Computed values

Crystal, System, Theory, Remark, Rh SIA migration energy along [-101] [eV], Rh SIA migration energy along [1-21] [eV]
Rh self-diffusion along the coincidence interface of Rh(111) with bcc Ta(110), "matched at 6:5 surface cells, rotated by 19.5°, Ta strained by -0.4% and -2.4%", RPBE, "the same calculation in r2SCAN missed its lab check; an idealized interface; metastable, as the host can rebuild around the defect; the defect probably lies lower away from the interface", 0.68, 0.68